According to RPBE//rev-vdW-DF2, H$_2$O adsorbed on RhSi(011) (MnP type, b < a < c setting) with Si termination (remark: the same calculation in rev-vdW-DF2 missed its lab check on binding energies) has a harmonic free energy of adsorption at 10 Pa (200 °C) of 0.84 eV, a harmonic free energy of adsorption at 10 Pa (300 °C) of 1.06 eV and a harmonic free energy of adsorption at 10 Pa (400 °C) of 1.27 eV.

According to rev-vdW-DF2, SiCl$_4$/Co(0001) (remark: this method missed its lab check on binding energies) has a harmonic free energy of adsorption at 10 Pa (200 °C) of 0.74 eV, a harmonic free energy of adsorption at 10 Pa (300 °C) of 0.97 eV and a harmonic free energy of adsorption at 10 Pa (400 °C) of 1.20 eV.

At the optB88-vdW//rev-vdW-DF2 level, SiCl$_3$N(C(CH$_3$)(NCH$_3$))(CH$_3$) on CoSi(100) with mixed Co–Si termination (remark: the same calculation in rev-vdW-DF2 missed its lab check on binding energies; a lower, chelated state may have been missed) shows a harmonic free energy of adsorption at 10 Pa (200 °C) of 0.16 eV, a harmonic free energy of adsorption at 10 Pa (300 °C) of 0.47 eV and a harmonic free energy of adsorption at 10 Pa (400 °C) of 0.78 eV.

At the rev-vdW-DF2 level, HiPr-amd adsorbed on Co/Si-terminated CoSi2(110) (HiPr-amd: N,N'-diisopropylacetamidine) (remark: this method missed its lab check on binding energies) shows a harmonic free energy of adsorption at 10 Pa (200 °C) of -0.12 eV, a harmonic free energy of adsorption at 10 Pa (300 °C) of 0.22 eV and a harmonic free energy of adsorption at 10 Pa (400 °C) of 0.55 eV.

According to r2SCAN+rVV10//rev-vdW-DF2, HCl adspecies on the Si termination of TaSi$_2$(10$\bar{1}$2) (remark: the same calculation in rev-vdW-DF2 missed its lab check on binding energies) has a harmonic free energy of adsorption at 10 Pa (200 °C) of 0.72 eV, a harmonic free energy of adsorption at 10 Pa (300 °C) of 0.91 eV and a harmonic free energy of adsorption at 10 Pa (400 °C) of 1.10 eV.

According to optB88-vdW//rev-vdW-DF2, SiH$_3$N(CH$_3$)$_2$/Mo(110) (remark: the same calculation in rev-vdW-DF2 missed its lab check on binding energies; some starts fell apart, so it may be short-lived) has a harmonic free energy of adsorption at 10 Pa (200 °C) of -1.45 eV, a harmonic free energy of adsorption at 10 Pa (300 °C) of -1.15 eV and a harmonic free energy of adsorption at 10 Pa (400 °C) of -0.85 eV.

According to r2SCAN+rVV10//rev-vdW-DF2, CH$_3$CH$_2$CH$_2$CH$_3$ adsorbed on RhAl(110) exposing both Al and Rh atoms (remark: the same calculation in rev-vdW-DF2 missed its lab check on binding energies) has a harmonic free energy of adsorption at 10 Pa (200 °C) of 0.52 eV, a harmonic free energy of adsorption at 10 Pa (300 °C) of 0.75 eV and a harmonic free energy of adsorption at 10 Pa (400 °C) of 0.98 eV.

At the optB88-vdW//rev-vdW-DF2 level, HBr adsorbed on (10$\bar{1}$1)-oriented ε-TaN terminated by nitrogen atoms (remark: the same calculation in rev-vdW-DF2 missed its lab check on binding energies) shows a harmonic free energy of adsorption at 10 Pa (200 °C) of 0.18 eV, a harmonic free energy of adsorption at 10 Pa (300 °C) of 0.40 eV and a harmonic free energy of adsorption at 10 Pa (400 °C) of 0.61 eV.

At the optB88-vdW//rev-vdW-DF2 level, NiCp(NO) adsorbed on Al/Ni-terminated NiAl(110) (remark: the same calculation in rev-vdW-DF2 missed its lab check on binding energies) shows a harmonic free energy of adsorption at 10 Pa (200 °C) of -0.90 eV, a harmonic free energy of adsorption at 10 Pa (300 °C) of -0.62 eV and a harmonic free energy of adsorption at 10 Pa (400 °C) of -0.35 eV.

According to optB88-vdW//rev-vdW-DF2, SiBr2Cl2 adsorbed on Si-terminated NbSi2(10-12) (remark: the same calculation in rev-vdW-DF2 missed its lab check on binding energies) has a harmonic free energy of adsorption at 10 Pa (200 °C) of 0.72 eV, a harmonic free energy of adsorption at 10 Pa (300 °C) of 0.98 eV and a harmonic free energy of adsorption at 10 Pa (400 °C) of 1.23 eV.

According to r2SCAN+rVV10//rev-vdW-DF2, ZnF$_2$/W(110) (remark: the same calculation in rev-vdW-DF2 missed its lab check on binding energies; an adsorbate has partly split; some starts fell apart, so it may be short-lived) has a harmonic free energy of adsorption at 10 Pa (200 °C) of -1.85 eV, a harmonic free energy of adsorption at 10 Pa (300 °C) of -1.63 eV and a harmonic free energy of adsorption at 10 Pa (400 °C) of -1.42 eV.

At the optB88-vdW//rev-vdW-DF2 level, N2 adsorbed on Si-terminated ZrSi2(021) (axes c < a < b) (remark: the same calculation in rev-vdW-DF2 missed its lab check on binding energies) shows a harmonic free energy of adsorption at 10 Pa (200 °C) of 0.71 eV, a harmonic free energy of adsorption at 10 Pa (300 °C) of 0.92 eV and a harmonic free energy of adsorption at 10 Pa (400 °C) of 1.14 eV.